| crystal | space group | functional | theoretical least direct gap [eV] | theoretical band gap with spin-orbit coupling [eV] |
|---|---|---|---|---|
| CsCoSbCl6 | P312 | DFT-HSE06 | 3.48 | 3.46 |